According to LAK ΔSCF on r2SCAN geometries, a Ga atom (neighbours O at 1.80, 1.86 and 1.92 Å; H at 1.62 Å; nearest metal Zn at 2.89 Å; 1.6 Å from the defect) at an O vacancy holding two H (charge +2; as one H on metal and a hydroxyl; the missing O was bonded to 1 Ga and 3 Zn; nearest metals Ga at 1.6 Å, Zn at 2.1 Å, Zn at 2.1 Å, Zn at 2.6 Å and In at 3.4 Å) in amorphous mixed oxide of indium, gallium and zinc in the atomic proportions 1:3:6 (remark: not checked against measurements; a learned potential made the glass; without the cell's charged background, about 0.2 eV higher per unit of positive charge) has a Ga 2p core-level binding energy shift relative to the Ga average in the defect-free film of 0.62 eV.

According to TASK on r2SCAN+rVV10 geometries, 2H-WSe$_{2}$ (space group P63/mmc) with Sn replacing 4.17% of the W atoms (6.7×10²⁰ cm⁻³) (bulk layered crystal, periodic array of neutral dopants, at the undoped r2SCAN+rVV10 lattice, site symmetry -6m2, no spin-orbit coupling) (remark: not checked against measurements; another form is close in energy, and other methods may prefer it; one dopant per cell can't show mixed charge states) has a no. of free carriers per dopant (host conduction or valence band) of 0.00.

At the RPBE on r2SCAN geometries level, the recoil ejection of Cl from the surface of initially adsorbate-free Mo(100) slab with Cl added at an areal density of 2.5 nm⁻² (kick along the outward normal to the Cl atom, which has 2 Cl-Mo bonds to the surface and is outermost, 0.79 nm² cell at 0 K) (remark: the same calculation in r2SCAN missed its lab check on differences between elements' cohesive energies) shows a ΔE for removal of neutral Cl to infinity (all atoms frozen) of 4.24 eV.

At the r2SCAN level, Ta substituting for Si at the C-core basal-plane 90° Shockley partial in SiC (silicon carbide) (P6$_{3}$mc) (4H polytype, Burgers vector 1/3⟨1-100⟩, line along ⟨11-20⟩, glide plane (0001), core structure: glide set, with the double-period reconstruction, one defect per 12.3 Å of line) (remark: an electronic state is unsure) shows a d$_{NN}$(Ta) at the dislocation core, q = -1 of 1.88 Å, a Löwdin charge on Ta at the dislocation core in charge state -1 of 1.14 e, a distance r from the core center, most stable site, charge state -1 of 0.6 Å and an excess Voronoi volume of its most stable site in the clean dislocation core, for charge state -1 of 5.9 %.

According to rev-vdW-DF2, gaseous BiNi(thd)2(hfac)3 (from the crystal with space group P21/c, 4 formula units per primitive cell, an ordered model of a disordered crystal) has a permanent electric dipole moment (μ) of 12.90 D, a mean bond length ⟨d(Ni–O)⟩ of 2.018 Å and a mean bond length ⟨d(Bi–O)⟩ of 2.414 Å.

According to r2SCAN+rVV10, a 5-atom Pt cluster on the β-Si$_{3}$N$_{4}$(10$\bar{1}$0) surface with NH$_{2}$ and NH groups at 4.5 and 4.5 per nm², respectively (unreacted with the surface) (remark: this method missed its lab check; may include a change of the surface itself; an atom lies within the surface; a lower flat form between the capping groups may have been missed; the flat form isn't level) has a heaped or upright minus flat-lying energy difference of 0.06 eV.

At the RPBE//rev-vdW-DF2 level, the reaction H2* + Cl* → HCl* + H* on Al/Cu-terminated η2-CuAl(001) (axes b < c < a) (remark: not checked against measurements) shows a surface reaction energy ΔE, each adsorbate in its own cell of 1.40 eV.

At the optB88-vdW//rev-vdW-DF2 level, HCOOH(ads) → CHOH(ads) + O(ads) on acetylacetonate-covered Rh(111) (1.3 ligands/nm²) (1.57 nm² cell, acac: acetylacetonate) (remark: not checked against measurements) shows a surface reaction energy ΔE, each adsorbate in its own cell of 0.09 eV.

At the r2SCAN+rVV10 level, layered hexagonal (held flat) Zn0.67Mg0.33O with In on 12.5% of the cation sites and compensating vacancies on 6.25% of the cation sites (stress-free, one quasi-random Zn23Mg16In6O48 cell) shows a Zn effective coordination number of 4.5, a mean Zn bond length of 2.033 Å, a Mg effective coordination number of 4.6, a mean Mg bond length of 2.026 Å, an In effective coordination number of 4.7 and a mean In bond length of 2.102 Å.

According to r2SCAN with half a core hole, an O atom (of a hydroxyl; neighbours Ga at 1.85 Å (which has 4 O), Zn at 2.12 Å (4 O); H at 0.982 Å; 0.98 Å from the defect) at interstitial H (charge +1; as a hydroxyl; nearest metals Ga at 2.3 Å, Zn at 2.4 Å, Zn at 2.8 Å, Ga at 3.0 Å and Ga at 3.3 Å) in amorphous Ga-Zn-O with Ga:Zn = 5:1 (1 eV broadening, energy scale calibrated to ZnO's measured peak) (remark: not checked against measurements; a learned potential made the glass) has a peak absorption cross section at the oxygen K edge (1st peak out of 2) of 1.13 Mb and an oxygen K-edge photoabsorption cross section at peak 2 of 2 of 1.43 Mb.

At the HSE06 on r2SCAN geometries level, an O atom (bonded to 2 In and 2 Zn; 3.65 Å from the defect) at interstitial H (charge +1; as a hydroxyl; nearest metals Zn at 2.3 Å, Zn at 2.4 Å, Zn at 2.6 Å, In at 2.8 Å and Zn at 3.0 Å) in amorphous In-Ga-Zn oxide (In:Ga:Zn = 5:1:3) (remark: such values missed their lab check; a learned potential made the glass) shows a ¹⁷O quadrupolar coupling constant C_Q of 4.59 MHz.

According to PBEsol on r2SCAN geometries, Pd_Ni substitutional defect in amorphous Ni$_{50}$Zr$_{50}$ (mean over sites) (remark: not checked against measurements; a learned potential made the glass; only 1 site gave a value; sites were chosen for an easy hop of the host's atom) has a solute–vacancy binding energy for an adjacent Ni vacancy (positive = attraction) of -0.20 eV and a jump barrier into an adjacent nickel vacancy of 0.40 eV.

At the PBEsol ΔSCF on r2SCAN+rVV10 geometries level, a Cl atom (bonded to 3 Pt of the surface) of reacted Si2Cl6 (split into Cl3Si (on Pt), Cl2Si (on Pt) and Cl (on Pt)) on bare (111)-oriented platinum surface (coverage 0.94 per nm²) (remark: its lab check passed, but had no case like this; other products may be lower) shows a Cl 2p3/2 core-level binding energy (CLBE, Fermi-level reference, aligned to one measured peak) of 198.48 eV.

At the rev-vdW-DF2 level, N absorbed interstitially just under the (111) surface of Cu (the most weakly bound atom of an adsorbed layer of 9.9 N atoms/nm² (5 per cell), with the others left on the surface, most stable site 2.15 to 4.3 Å deep) (remark: the layer reconstructs the surface, and other reconstructions may be lower; metastable, as a structure with two adatoms bonded lies lower) shows a height of the nitrogen atom over the uppermost atoms of the pristine surface of -2.95 Å, a nearest N–Cu separation of 1.91 Å, a d(N–N) to the nearest other atom of the adlayer of 4.41 Å and an atoms-in-molecules (AIM) charge of nitrogen of -1.13 e.

At the r2SCAN level, the point defect As$_{O}$ in monoclinic zirconium oxide (on the O site with 3 Zr neighbours at a mean 2.09 Å, net spin 1 μB at charge +2 and 0 μB at charge +1) (remark: it has rearranged away from the named sites; one charge is never the lowest (negative U); this method missed its lab check) shows an E(+2/+1) - E$_{VBM}$ of 2.06 eV and an E$_{CBM}$ - E(+2/+1) of 2.09 eV.

At the RPBE on r2SCAN geometries level, Cu replacing Ta at the coherent twin interface with (112) twin plane in Ta (tantalum metal) (Im$\bar{3}$m) (after sliding sideways from the ideal structure) (remark: not checked against measurements; the reference site may not be converged) shows an E$_{seg}$ at the site nearest the fault plane, negative for binding of -0.041 eV and a segregation energy at the lowest-energy site near the fault (negative = bound) of -0.054 eV.